DFT results

r²SCAN run on SnHfSiGeO7 (P1), -2.4% uniaxial strain along [001] finished: volume per atom = 13.0 Å^3/atom